Simulation summary

Mg3N2 (P63/mmc) was studied in DFT-r2SCAN, where its highest polar longitudinal frequency equals 731 cm-1.

Within DFT-r2SCAN, KGaS2 (C2/c) is found to have a highest polar longitudinal frequency of 397 cm-1.

Within r2SCAN+U and HSE06, F3Ti (C2/c) is found to have a highest polar longitudinal frequency of 703 cm-1.

Within DFT-r2SCAN, NdS6Tm3 (P21/m) is found to have a highest polar longitudinal frequency of 355 cm-1.

Within DFT-r2SCAN, As2O9Te2 (Cc) is found to have a highest polar longitudinal frequency of 902 cm-1.

Within r2SCAN and r2SCAN+rVV10, BeMgTe2 (I-42d) is found to have a highest polar longitudinal frequency of 453 cm-1.

Within r2SCAN+U and HSE06, Ba2FeNbO6 (Fm-3m) is found to have a highest polar longitudinal frequency of 692 cm-1.

AlGaO3 (Pna21) was studied in DFT-r2SCAN, where its highest polar longitudinal frequency equals 882 cm-1.

Within DFT-r2SCAN, MgAuF5 (P-1) is found to have a highest polar longitudinal frequency of 673 cm-1.

Within DFT-r2SCAN, RhSbSe (P213) is found to have a highest polar longitudinal frequency of 255 cm-1.

Within r2SCAN and r2SCAN+rVV10, Bi2Ca2Sr (P-3m1) is found to have a highest polar longitudinal frequency of 188 cm-1.

Within DFT-r2SCAN, AlInO5Sr2 (Cmc21) is found to have a highest polar longitudinal frequency of 812 cm-1.